Compound; Space group; Case; Functional; Remark; Sole stable charge state [e]
clausthalite (lead(II) selenide); -; S_Se defect; hybrid DFT (HSE06); this method missed its lab check; 0.00
cadmium telluride; -; Ar_i defect; DD-RSH-CAM; "a lower state may be missing; this method missed its lab check"; 0.00
rhombohedral bismuth(III) selenide; -; Er_Bi defect; hybrid DFT (HSE06); this method missed its lab check; 0.00
zincblende cadmium sulphide; -; Se_S defect; hybrid DFT (HSE06); -; 0.00
MgZn3Se4; P-43m; Be on Zn's site, an ordered alloy; DD-RSH-CAM; -; 0.00